Calculated properties

- DyMoO4Br in P-1: r2SCAN B/G 1.88, longitudinal wave velocity 3.49 km s⁻¹, transverse elastic wave velocity v_t 1.95 km s⁻¹, mean sound speed 2.17 km s⁻¹, characteristic Debye temperature Θ 248 K, minimum phonon thermal conductivity 0.61 W m⁻¹ K⁻¹
- FrReO4 in I4_1/a: r2SCAN mean Fr Bader volume 41.1 Å3, mean Re Bader volume 12.0 Å3, mean O Bader volume 19.9 Å3